DFT results

| formula | symmetry | system | method | remark | result |
|---|---|---|---|---|---|
| an adlayer of BH on Ru(10-15) | - | 1.35 nm² cell | rev-vdW-DF2 | the surface itself rearranges | adlayer formation energy per adsorbate at 20.7/nm², with gaseous BH3 and H2 as reference states -1.74 eV; adlayer formation energy per adsorbate at 21.4/nm², with gaseous BH3 and H2 as reference states -1.70 eV; adlayer formation energy per adsorbate at 23.6/nm², with gaseous BH3 and H2 as reference states -1.54 eV |
| 5-cation-layer unsupported (011) slab of polar Pmn2_1 HfO2 | - | indexed to lattice parameters 3.4, 5.1 and 3.8 Å, clean slab, sides designated by its bulk-truncated polarization | PBEsol on r²SCAN+rVV10 geometries | not checked against measurements | parent-crystal ΔE vs. bulk monoclinic (P21/c) 115.1 meV per cation |
| reaction [Co(H2O)6]²⁺ + H2P2O7²⁻ ⇌ [Co(H2P2O7)(H2O)4] + 2 H2O in aqueous solution | - | ligand, in any protonation state: pyrophosphate | PBE0-D3(BJ)/SMD//B3LYP-D4 with 12 explicit outer waters | the same calculation in ωB97M-V/SMD missed its lab check; the method's mean absolute error on like measurements is 2.2 log units | log10 K_assoc at T = 25 °C 3.3 |
| InGaZnO4 (amorphous, low density, 5.53 g/cm³) | - | O atom (bonded to 1 In, 1 Ga and 1 Zn; 3.98 Å from the defect) at interstitial H (charge +1; as a hydroxyl; nearest metals In at 2.7 Å, In at 2.7 Å, Ga at 2.9 Å, In at 3.6 Å and Ga at 4.0 Å) | HSE06 on r²SCAN geometries | such values missed their lab check; a learned potential made the glass | ¹⁷O quadrupole coupling constant (C_Q) 4.07 MHz |
| surface reaction SiI2N(CH3)2_ads → N(CH3)2_ads + SiI2_ads on TaSi2(10-12), Si termination | - | - | rev-vdW-DF2 | not checked against measurements | energy of reaction with all species adsorbed separately 0.01 eV |
| gaseous SiH2(OH)⁻ | - | singlet, anion of: dihydrido(hydroxo)silicon | ωB97X-D3(BJ) | - | silicon–hydrogen distance (centre to ligand) 1.559 Å; silicon–oxygen distance 1.758 Å; hydrogen–silicon–hydrogen angle 92 degrees; H–Si–O valence angle 99 degrees |
| amorphous In-Ga-Zn oxide (In:Ga:Zn = 1:3:2) | - | Ga atom (bonded to 4 O at 1.81 to 1.85 Å), defect-free, quenched sample 7 | r²SCAN with semicore states | such values missed their lab check; a learned potential made the glass; the sign means little, as η is near 1 | ⁷¹Ga C_Q -8.8 MHz |
| TiO2:Gd (rutile, 2 Gd_Ti + 1 V_O in 8 f.u.) | - | most stable ordering identified (C2), optimized at zero stress, undistorted rutile axes labeled so that a ≤ b | DFT-LDA | the same calculation in r2SCAN+rVV10 missed its lab check; undoped rutile TiO2 comes out much too soft | polar soft-mode frequency ωSM along a 246 cm⁻¹; wavenumber of the soft transverse optical phonon polarised along b 246 cm⁻¹; soft-mode wavenumber along c 87 cm⁻¹; relative weight of the soft mode in the phonon part of the permittivity (E ∥ a) 0.17; ratio of the soft-mode dielectric strength to the ionic permittivity along b 0.17; soft-mode fraction of the ionic dielectric constant along c 0.24 |
| 2H-phase WS2 (P63/mmc) with 1.56% N-for-S substitution (dopant concentration 5.7×10²⁰ cm⁻³) | - | neutral dopants periodically arranged in the layered bulk, cell fixed to the undoped r2SCAN+rVV10 one, spin-orbit interaction omitted | TASK on r²SCAN+rVV10 geometries | not checked against measurements | number of valence-band holes per acceptor 1 |
| GaMe3 adsorbed on α-cristobalite SiO2(101) with 4.9 Si-CH3 per nm² | - | molecular adsorption, coverage 0.61 nm⁻² | HSE06-D3//r²SCAN+rVV10 | not checked against measurements | Ead (negative values indicate attraction to the surface) -0.47 eV |
| Mg at the coincidence interface of Cu(111) with N-terminated WC-type TaN(0001) | - | one solute atom per 0.66 nm², matched at 4:3 surface cells, rotated by 30°, TaN strained by -0.6% and -0.6% | r2SCAN meta-GGA | not checked against measurements; an idealized interface, with no sites tried inside the TaN; the fracture surfaces are metastable | solute segregation energy to the free TaN fracture surface relative to a substitutional site in bulk Cu (negative if bound) -2.27 eV |
| halite-type Al0.75Sc0.25N with lutetium replacing 2.08% of the host cations | - | fully relaxed Al35Sc12LuN48 supercell, one special quasi-random structure | DFT (PBEsol) | the same calculation in r2SCAN+rVV10 missed its lab check | energy referenced to the wurtzite polymorph 77.8 meV per formula unit |
| oxygen at the coincidence-lattice interface between Mo(110) and bcc Ta(110) | - | substituting on the most open Mo site, one solute atom per 0.63 nm², matched at 9:8 surface cells, rotated by 19.5°, Ta strained by 1.1% and 1.1% | r2SCAN meta-GGA | not checked against measurements; an idealized interface, with no sites tried inside the Ta; an atom of the conductor has entered the other material; the solute relaxes over 1 Å off that site | segregation energy relative to an interstitial site in bulk Mo (negative = favorable segregation) -2.02 eV |
| alpha-aluminum(III) oxide | R-3c, No. 167 | Pd_Al, μ_tot(q = -1) = 2 μB, μ_tot(q = -2) = 1 μB | r2SCAN meta-GGA | such values missed their lab check | relaxation energy in charge state -1, from the equilibrium geometry of charge state -2 1.46 eV; S (q = -1, from the q = -2 geometry) 33; energy of the effective phonon mode at charge -1, 1D configuration coordinate for the -1/-2 transition 36 meV; relaxation energy in charge state -2, from the equilibrium geometry of charge state -1 1.45 eV; S (q = -2, from the q = -1 geometry) 36; energy of the effective phonon mode at charge -2, 1D configuration coordinate for the -1/-2 transition 33 meV |
| shorted TiN/KNbO3/TiN ferroelectric capacitor (tetragonal P4mm film, all layers (001)-oriented) | - | 17 cation planes thick, ending in KO, rock-salt TiN strained to fit the film, abrupt single-domain model, polarity named as it started | RPBE on r²SCAN+rVV10 geometries | not checked against measurements; the electrode is strained by up to 6.0%; the film lost most of its polarization as it relaxed; carriers spilled into the film in r2SCAN+rVV10, so barriers and fields reflect a pinned band edge, not the interface; rough, as the potential in the film isn't linear | through-thickness electric field in the film (positive along P, negative against it) 0.0 MV/cm |
| gaseous ZrH3Cl⁺ | - | doublet, rearranged, cation of: chlorotrihydridozirconium | ωB97X-D3(BJ) | - | ZPVE 0.587 eV; lowest harmonic vibrational frequency 200 cm⁻¹; largest harmonic wavenumber 3825 cm⁻¹ |